r2SCAN run on volume diffusion of cobalt in ruthenium (remark: this method missed its lab check) finished: Arrhenius activation energy for diffusion, including any point-defect formation term = 4.80 eV
r2SCAN run on palladium diffusion along the Σ5 (210)[001] symmetric tilt grain boundary in fcc rhodium (remark: this method missed its lab check) finished: activation energy Q for diffusion parallel to [001], incl. any defect formation = 2.38 eV, activation energy Q for diffusion parallel to [1-20], incl. any defect formation = 2.61 eV, change in diffusion activation energy from bulk to boundary (direction of lowest activation energy) = -1.18 eV, difference between grain-boundary and bulk activation energies plus segregation energy (lowest-barrier direction) = -1.60 eV
RPBE run on Ta diffusion in bulk Ir (remark: the same calculation in r2SCAN missed its lab check) finished: Arrhenius activation energy for diffusion, including any point-defect formation term = 4.11 eV
PBEsol run on Zr diffusion along the Σ3(111)[1-10] symmetric tilt GB in fcc Cu (remark: the same calculation in r2SCAN missed its lab check) finished: activation energy Q for diffusion parallel to [1-10], incl. any defect formation = 1.62 eV, activation energy Q for diffusion parallel to [11-2], incl. any defect formation = 1.62 eV, change in diffusion activation energy from bulk to boundary (direction of lowest activation energy) = -0.05 eV, difference between grain-boundary and bulk activation energies plus segregation energy (lowest-barrier direction) = 0.00 eV
r2SCAN run on titanium diffusion along the Σ=13 (510)[001] symmetric tilt boundary of body-centred cubic Mo (remark: this method missed its lab check) finished: activation energy Q for diffusion parallel to [001], incl. any defect formation = 2.98 eV, activation energy Q for diffusion parallel to [1-50], incl. any defect formation = 4.49 eV, change in diffusion activation energy from bulk to boundary (direction of lowest activation energy) = -1.58 eV, difference between grain-boundary and bulk activation energies plus segregation energy (lowest-barrier direction) = -1.68 eV
PBEsol run on Si diffusion along the coincidence interface of Cu(111) with Si-terminated 3C-SiC(111), matched at 13:9 surface cells, rotated by 13.9°, SiC strained by -1.4% and -1.4% (remark: the same calculation in r2SCAN missed its lab check; an idealized interface) finished: activation energy Q for diffusion parallel to [-101], incl. any defect formation = 2.08 eV, activation energy Q for diffusion parallel to [1-21], incl. any defect formation = 2.08 eV
RPBE run on in-plane diffusion of B in the Σ3 (112)/[1-10] symmetric tilt GB of BCC W (remark: the same calculation in r2SCAN missed its lab check) finished: activation energy Q for diffusion parallel to [1-10], incl. any defect formation = 2.33 eV, activation energy Q for diffusion parallel to [11-1], incl. any defect formation = 2.67 eV, change in diffusion activation energy from bulk to boundary (direction of lowest activation energy) = 0.77 eV, difference between grain-boundary and bulk activation energies plus segregation energy (lowest-barrier direction) = -0.78 eV